Simulation summary

Q: What does r²SCAN give for Na₄CdTl₃ (space group #115)?
A: The current spin polarization P (majority minus minority) is 0.00 %, the minimum plasma energy ħω_p over all directions is 3.32 eV, the free-carrier plasma frequency along the direction where it is highest is 3.64 eV, the electron mean free path–resistivity product λρ_0 is 29.7 10⁻¹⁶ Ω m², the ρλ along the best axis is 28.2 10⁻¹⁶ Ω m² and the worst-axis ρλ product is 33.0 10⁻¹⁶ Ω m².

Task: estimate the r²SCAN result for the (101) face of CrIrTeO₆ (space group #102).
Answer: E_surf 1.18 J/m2

Q: What does Boltzmann equation in PET-MAD, on a structure that the potential relaxed and DFT didn't give for calcium oxide (space group #225) (temperature: 300, grain: 20)?
A: The mean LTC in 20 nm grains at 300 K from Boltzmann transport calculations using a machine-learned force field is 10.10 W m-1 K-1.

Q: What does r²SCAN give for GaAlGeSiAs₂ (space group #156) (temperature: 300)?
A: The phonon thermal conductivity κph in the direction where it is highest, from the Boltzmann equation with r2SCAN at 300 K is 52.53 W m-1 K-1, the isotopically pure average lattice thermal conductivity at 300 K (r2SCAN, BTE) is 50.80 W m-1 K-1, the four-phonon contribution to the total scattering rate of heat-carrying phonons at 300 K (BTE, r2SCAN) is 9.8 %, the mean free path above which phonons carry half of the heat at 300 K (Boltzmann transport, r²SCAN) is 212.2 nm, the lattice thermal conductivity along the a axis at 300 K from the Boltzmann transport equation with r2SCAN is 52.53 W m-1 K-1 and the κ_lat,b (300 K, BTE, r2SCAN) is 52.53 W m-1 K-1.